Within DFT (r2SCAN), (100) cleavage through a layer of substitutional S on N sites in titanium nitride in Fm$\bar{3}$m, No. 225 (areal density of S 2.79 per nm² (1 every 4 planar primitive cells), neutral cell, cut across a 2.12 Å interlayer gap, mixed Ti/N termination on each face) is found to have a cleavage stress σ at an opening of 0.25 Å (unrelaxed) of 25.3 GPa, a cleavage stress σ at an opening of 0.37 Å (unrelaxed) of 27.2 GPa, a cleavage stress σ at an opening of 0.45 Å (unrelaxed) of 26.7 GPa, a cleavage stress σ at an opening of 0.65 Å (unrelaxed) of 22.3 GPa, a cleavage stress σ at an opening of 0.9 Å (unrelaxed) of 15.5 GPa and a cleavage stress σ at an opening of 1.4 Å (unrelaxed) of 6.64 GPa.